Simulation summary

## Cd5H2F12 in C2/m, (001) surface
r²SCAN+rVV10 results
ionization energy (IE) calculated with a semilocal XC functional: 9.76 eV
EA (semi-local DFT): 5.78 eV

## Ra3Ba4O2(O2)5 in I4/mmm, (001) surface, atoms: as cut
r²SCAN results
remark: from the mean of two faces 0.6 eV apart
ionization energy (IE) calculated with a semilocal XC functional: 3.29 eV
EA (semi-local DFT): 1.53 eV

## TlHoTe2(0001) surface in No. 166, against: TiO2
r²SCAN+rVV10 results
remark: 4f levels left out
ionization energy (IE) calculated with a semilocal XC functional: 3.30 eV
EA (semi-local DFT): 2.56 eV

## Al6CON4(10-1) surface in No. 4
r²SCAN results
ionization energy (IE) calculated with a semilocal XC functional: 5.61 eV
EA (semi-local DFT): 1.37 eV

## GaAl2Se2S2(0001) surface in No. 164
r²SCAN+rVV10 results
ionization energy (IE) calculated with a semilocal XC functional: 7.47 eV
EA (semi-local DFT): 5.63 eV

## BaH2S4(100) surface in No. 4
r²SCAN+rVV10 results
ionization energy (IE) calculated with a semilocal XC functional: 4.69 eV
EA (semi-local DFT): 2.77 eV

## K2LuHfO3N(001) surface in No. 62
r²SCAN+rVV10 results
ionization energy (IE) calculated with a semilocal XC functional: 1.95 eV
EA (semi-local DFT): -1.25 eV

## FeHfTe(110) surface in No. 216, atoms: as cut
r²SCAN+rVV10 results
ionization energy (IE) calculated with a semilocal XC functional: 4.14 eV
EA (semi-local DFT): 2.74 eV

## V2Mo2O11(1-10) surface in No. 1
r²SCAN+rVV10 results
ionization energy (IE) calculated with a semilocal XC functional: 8.16 eV
EA (semi-local DFT): 6.62 eV

## AgIn2SbTe2(001) surface in No. 119, atoms: as cut
r²SCAN+rVV10 results
ionization energy (IE) calculated with a semilocal XC functional: 3.87 eV
EA (semi-local DFT): 3.63 eV

## GeAs2O7(100) surface in No. 14
r²SCAN+rVV10 results
ionization energy (IE) calculated with a semilocal XC functional: 8.71 eV
EA (semi-local DFT): 5.12 eV

## PdAlF7 in P21/c, (001) surface
r²SCAN+rVV10 results
ionization energy (IE) calculated with a semilocal XC functional: 10.19 eV
EA (semi-local DFT): 9.28 eV

## scandium vanadate(001) surface in No. 12
r²SCAN+rVV10 results
remark: from the mean of two faces 0.6 eV apart
ionization energy (IE) calculated with a semilocal XC functional: 8.04 eV
EA (semi-local DFT): 4.83 eV

## La2HfO5(210) surface in No. 62
r²SCAN results
ionization energy (IE) calculated with a semilocal XC functional: 6.14 eV
EA (semi-local DFT): 1.55 eV

## ordered Na0.75Li0.25PtAsS2(001) surface in No. 1, against: InP
r²SCAN+rVV10 results
ionization energy (IE) calculated with a semilocal XC functional: 4.93 eV
EA (semi-local DFT): 3.13 eV

## NaSi3BO8 in P-1, (100) surface
r²SCAN+rVV10 results
ionization energy (IE) calculated with a semilocal XC functional: 7.75 eV
EA (semi-local DFT): 1.77 eV

## Sn3GeSe4 in Pmc21, (001) surface, against: TiO2
r²SCAN+rVV10 results
remark: from the mean of two unlike faces
ionization energy (IE) calculated with a semilocal XC functional: 4.70 eV
EA (semi-local DFT): 3.75 eV

## CdZnO(OH)F in R-3m, (0001) surface
r²SCAN+rVV10 results
ionization energy (IE) calculated with a semilocal XC functional: 8.24 eV
EA (semi-local DFT): 6.31 eV

## ordered CdGe0.25Si0.75Sb0.25As1.75(110) surface in No. 1, against: TiO2
r²SCAN+rVV10 results
ionization energy (IE) calculated with a semilocal XC functional: 5.04 eV
EA (semi-local DFT): 4.33 eV

## PbGe6O14(172) surface in No. 12
r²SCAN+rVV10 results
ionization energy (IE) calculated with a semilocal XC functional: 7.89 eV
EA (semi-local DFT): 6.30 eV

## lithium gallate(0001) surface in No. 164
r²SCAN+rVV10 results
ionization energy (IE) calculated with a semilocal XC functional: 6.22 eV
EA (semi-local DFT): 4.30 eV

## Mg3Te2Se in Cc, (010) surface, against: InP
r²SCAN+rVV10 results
ionization energy (IE) calculated with a semilocal XC functional: 6.17 eV
EA (semi-local DFT): 3.23 eV

## Cs8Pb7SnO12 in Pm, (110) surface
r²SCAN results
remark: a learned potential puts a cut that couldn't be used 0.32 J/m² lower
ionization energy (IE) calculated with a semilocal XC functional: 4.14 eV
EA (semi-local DFT): 1.55 eV

## indium oxide(0001) surface in No. 166
r²SCAN+rVV10 results
ionization energy (IE) calculated with a semilocal XC functional: 7.82 eV
EA (semi-local DFT): 6.37 eV
expt.: In2O3 (Ia-3): ionisation energy 8.15 eV, electron affinity 4.45 eV